Computed values

| Formula | Space group | Theory | Remark | Result |
|---|---|---|---|---|
| Zr3Sc3Ru2Pt4 | I4/mmm | DFT-HSE06 | doubtful | Sc3RuPt2–Zr3RuPt2 mixing energy (P4/mmm endmembers as reference) -5.011 meV atom⁻¹ |
| Hf2Co | I4/mcm | MACE-MPA-0 (machine-learned potential) | - | Hill shear modulus 35.09 GPa; E_Hill 96.56 GPa; C11 190.9 GPa; C12 144.6 GPa; C13 84.56 GPa; C33 175.6 GPa |